| Formula | Space group | Case | Theory | Result |
|---|---|---|---|---|
| wurtzite AlN | P63mc, hexagonal | complex formed by beryllium on the aluminum site and silicon on the aluminum site, charge +1, spin 1/2, about Cs symmetry, nucleus: Al with 4 N at 1.87 to 1.90 Å, 1.89 Å from the atom with the most spin, mean of 2 alike | HSE06 | ²⁷Al nuclear quadrupole coupling constant (NQCC) 4.92 MHz; EFG asymmetry (Vxx − Vyy)/Vzz 0.31; integrated spin magnetization in the atom's Voronoi volume -0.002 electrons; s-orbital spin population in the atom's PAW sphere -0.003 electrons; local p-channel spin population (PAW-sphere projection) -0.005 electrons; atomic d spin population ρd (PAW sphere) 0.004 electrons |
| α-Al2O3 | R-3c, rhombohedral | vanadium on the aluminum site, charge -1, spin 3/2, about C3 symmetry, nucleus: Al with 6 O at 1.88 to 1.96 Å, 2.63 Å from the atom with the most spin | PBEsol on HSE06 geometries | ²⁷Al nuclear quadrupole coupling constant (NQCC) 1.32 MHz; integrated spin magnetization in the atom's Voronoi volume 0.009 electrons |